DFT results

## orthorhombic V$_{6}$CrOsRu$_{4}$ (space group Immm)
PBEsol results
ΔH$_{f}$: -0.26 eV/atom

## NaSr2Ca2B3N6 (space group Fmmm)
AM05 results
hole effective mass (harmonic mean over directions): 0.770 m_e

## tetragonal Ba$_{2}$CoOsO$_{6}$ (space group I4/mmm), lattice parameters set to Sr$_{2}$CoOsO$_{6}$ values
PBEsol results
bulk modulus K: 209 GPa

## ilmenite-type MgGeO3 (space group R-3), -1.5% uniaxial strain along [1-100]
r²SCAN results
hole effective mass (harmonic mean over directions): 1.583 m_e
E(ε) − E(0): 2.332 meV per atom
σ$_{uniaxial}$ (tensile > 0): -4.821 GPa

## orthorhombic Ni$_{5}$Al$_{6}$ (space group Immm)
SCAN results
electronic DOS in a window of about ±0.4 eV centered on the Fermi energy: 0.389 states/eV per atom

## tetragonal CrPt$_{6}$Ga (space group P4/mmm)
PBEsol results
D$_{calc}$: 18.43 g cm⁻³
average distance from each atom to its closest neighbor: 2.723 angstrom
cell parameter a: 3.875 angstrom
c: 7.756 angstrom
⟨d⟩ from the Ga site to its 12 NNs: 2.756 angstrom

## cubic AlYAg$_{2}$ (space group Fm-3m)
OFR2 results
ΔH$_{f}$: -0.34 eV/atom

## MgHg4Zn3S8 (space group P3m1)
HSE06 results
theoretical band gap: 1.49 eV